First-principles data

Compound & Symmetry & Case & Method & Remark & Result \\
\hline
adsorbed SiH$_3$F on Ni/Si-terminated NiSi(111) & - & - & rev-vdW-DF2 & - & change in zero-point vibrational energy (ZPVE) upon adsorption 0.01 eV; Bader charge on the adsorbate (net) -0.04 e; adsorption-induced work function change at a coverage of one adsorbate per 1.16 nm² 0.21 eV; harmonic ν$_{max}$ of the adsorbate 2192 cm⁻¹ \\
monocation [Fe(C$_2$H$_4$NO$_2$)(OH)(H$_2$O)$_3$]⁺ in water solution & - & octahedral, sextet, ligand bound by 1 amine N and 1 carboxyl O; ligand, in any protonation state: glycinate & B3LYP-D4/C-PCM with no outer waters & - & highest harmonic frequency 3816 cm⁻¹ \\
Si$_2$N$_2$O & Cmc2$_1$, No. 36 & C$_\text{N}$, charge 0, spin 1/2, about C1 symmetry, nucleus: Si with 1 O at 1.62 Å and 3 N at 1.71 to 1.73 Å, 4.42 Å from the atom with the most spin & r²SCAN on HSE06 geometries & - & site spin magnetisation (Voronoi-cell integration) 0.002 electrons \\
diamond-cubic Ge & - & P$_\text{Ge}$, in its lowest form at each charge & DD-r²SCAN & - & principal value of the isotropic elastic dipole tensor, P, for q = +1 and E$_F$ = E$_{VBM}$ (positive = expansive) -1.4 eV \\
ScCp3 adsorbed on hydroxylated α-Al2O3(0001), with 15.3 bridging OH per nm² & - & coverage 0.73 per nm², intact & RPBE-D3//r²SCAN+rVV10 & not checked against measurements & adsorption energy (negative if bound) -0.90 eV \\
gas-phase dissociation SiCl3(NHtBu) → SiCl3 + NHtBu & - & - & r²SCAN-D4//ωB97X-D3(BJ) & not checked against measurements & bond dissociation energy (BDE) at 0 K 4.12 eV \\
Si$_{0.5}$Ge$_{0.5}$(100)-(2×1) with one Cl per dimer atom & - & etch step (*Ge)2GeCl2 → the surface without it + GeCl2(g) (GeCl2 leaving; once the site has reacted with 1 Cl2), at a site where one Ge atom starts bonded to Cl at 2.14, Cl at 2.25, Ge at 2.43, Ge at 2.53 Å, 1.22 nm² cell & RPBE//r²SCAN+rVV10 & r2SCAN+rVV10 missed its lab check on barriers; a lower path may exist; includes the strain of a crowded layer; one random arrangement of the alloy & transition-state energy relative to the initial state of the path 0.51 eV; reverse activation barrier relative to an intermediate 0.67 eV; overall activation energy with desorption included, taken as the largest climb from any state to a later one 0.51 eV \\
gas-phase ion-pair formation e⁻ + TiCpH2 → TiH2⁺ (rearranged) + Cp⁻ + e⁻ & - & - & B2GP-PLYP-D3(BJ)//ωB97X-D3(BJ) & not checked against measurements & thermodynamic threshold energy at 0 K 9.21 eV \\
pristine amorphous InGaZnO$_4$ & - & reaction BCl3 → BCl2* + Cl* (dissociative adsorption), 1.16 nm² cell & r²SCAN+rVV10 & one patch of a glass that a learned potential made & computed gap between the highest occupied and lowest unoccupied levels of the unreacted thin slab (surface states included) 1.92 eV; computed thin-slab E$_g$ including surface states in the adsorbed-product state 1.79 eV \\
wurtzite CdSe & - & Sb$_\text{Cd}$ & DD-RSH-CAM & a further charge may be stable & lowest stable net charge 0.00 e \\
α-quartz SiO$_2$ & - & Se$_\text{O}$, charge +1, spin 1/2, about C1 symmetry, nucleus: O with 2 Si at 1.62 Å, 2.88 Å from the atom with the most spin & DD-PBE0 on HSE06 geometries & - & isotropic hyperfine interaction with the oxygen-17 nucleus -11.9 MHz; ¹⁷O axial hyperfine parameter b with A∥ = a + 2b -3.32 MHz; e²qQ/h for ¹⁷O -5.48 MHz; site spin magnetisation (Voronoi-cell integration) 0.022 electrons \\
Mn at the coincidence interface of Cu(111) with bcc Ta(110) & - & one solute atom per 0.78 nm², matched at 14:10 surface cells, rotated by 10.2°, Ta strained by 3.1% and -2.7% & DFT (PBEsol) & the same calculation in r2SCAN missed its lab check; an idealized interface, with no sites tried inside the Ta; the conductor would break within itself first & Rice-Wang change in work of separation per solute atom, solute on the Ta fracture surface (negative if embrittling) 0.55 eV \\
dissociation of adsorbed CH$_3$C(N)NCHO into adsorbed CH$_3$C(N)NCO and H on Cu(111) & - & - & RPBE//rev-vdW-DF2 & not checked against measurements & ΔE of reaction with adsorbates at infinite separation 0.18 eV \\
amorphous InGaZnO_x (In/Ga/Zn molar ratio 2/1/3) & - & Zn atom (bonded to 4 O; 2.11 Å from the defect) at an O vacancy (charge +2; the missing O was bonded to 1 In, 1 Ga and 2 Zn; nearest metals Zn at 2.1 Å, Zn at 2.2 Å, In at 2.4 Å, Ga at 2.5 Å and In at 3.0 Å) & HSE06 on r²SCAN geometries & such values missed their lab check; a learned potential made the glass & ⁶⁷Zn quadrupole coupling constant (C_Q) 22.0 MHz \\
aqueous half-reaction [RuF3(H2O)3] + e⁻ ⇌ [RuF3(H2O)3]⁻ & - & - & ωB97M-V/C-PCM//B3LYP-D4 with no outer waters and a literature proton hydration energy & the same calculation in ωB97M-V/SMD missed its lab check & standard reduction potential vs. SHE -0.50 V \\
surface step CH$_3$CH$_2$OH* + F* → CH$_3$CH$_2$O* + HF* on the (111) face of rhodium & - & - & harmonic transition-state theory on rev-vdW-DF2 & this method missed its lab check on barriers & log10 of the reverse rate constant in s⁻¹ at 300 °C, per site at unit coverages 11.2 \\
β-Si3N4 & P63/m & C on N's site next to interstitial O, charge 0, spin 1/2, on the N site with 3 Si at a mean 1.74 Å, about Cs symmetry, nucleus: N with 3 Si at 1.73 to 1.75 Å, 3.38 Å from the atom with the most spin, mean of 2 alike & hybrid DFT (HSE06) & - & isotropic part of the nitrogen-14 hyperfine tensor 5.06 MHz; ¹⁴N anisotropic hyperfine constant b (A∥ = a + 2b) 0.90 MHz; quadrupolar coupling constant C$_Q$ for nitrogen-14 -2.37 MHz; EFG asymmetry (V$_{xx}$ − V$_{yy}$)/V$_{zz}$ 0.05; site spin magnetisation (Voronoi-cell integration) 0.016 electrons; local s-channel spin population (PAW-sphere projection) 0.002 electrons \\
gas-phase reaction e + SiHFClBr → SiFClBr + H⁺ + 2e & - & - & ωB97M-V//ωB97X-D3(BJ) & not checked against measurements & thermodynamic threshold energy at 0 K 17.42 eV \\
decomposition of surface-bound SiI$_2$CH$_3$ to surface-bound CH$_3$ and SiI$_2$ on silicon-terminated tetragonal WSi$_2$(112) & - & - & RPBE//rev-vdW-DF2 & not checked against measurements; a pose with a barely broken bond is lower & ΔE of reaction with adsorbates at infinite separation -0.19 eV \\
clean Si(001)-2×1, with one Sn atom in the nearest like top site that isn't bonded to the site & - & reaction GeH4(g) → GeH3* + H* (dissociative adsorption) at the two atoms of one dimer (bare Si and bare Si), 2.36 nm² cell & rev-vdW-DF2//r²SCAN+rVV10 & r2SCAN+rVV10 missed its lab check on barriers & energy barrier measured from the adsorbed state 0.36 eV; E$_{TS}$ relative to separated reactants 0.00 eV; backward reaction barrier 2.12 eV \\
a free-standing (0001) film of 3 cation layers cut from wurtzite (P63mc) GaN & - & 2×2 cell, with 3 × (F⁻ added on the positive face and H⁺ added on the negative face) per 35 Å² cell & PBEsol on r²SCAN+rVV10 geometries & not checked against measurements; rough, as the bare film leaves this phase & E$_{ads}$ per charge pair put on the faces of the bare film by taking up HF (negative if favourable) -2.373 eV \\
CHNH* → CH* + NH* on Si-terminated NbSi$_2$(10-12) & - & - & r²SCAN+rVV10//rev-vdW-DF2 & not checked against measurements; the surface itself rearranges & ΔE of reaction with adsorbates at infinite separation -1.31 eV \\
Ir(C2H4)Cl2 adsorbed on Ir(111) & - & - & r²SCAN+rVV10//rev-vdW-DF2 & the same calculation in rev-vdW-DF2 missed its lab check; some starts fell apart, so it may be short-lived & formation energy w.r.t. Ir(s) + CH$_4$(g) + HCl(g) + H$_2$(g) 0.26 eV \\
an isolated pair of neutral Ar and Rb atoms & - & lowest electronic state found, relative to the separate atoms & scalar-relativistic PBE0 & not checked against measurements & interatomic potential at 0.5 Å 1266.5 eV; interatomic potential at 0.6 Å 727.5 eV; interatomic potential at 0.7 Å 458.3 eV; interatomic potential at 0.8 Å 304.5 eV; interatomic potential at 0.9 Å 206.2 eV; interatomic potential at 1 Å 139.9 eV \\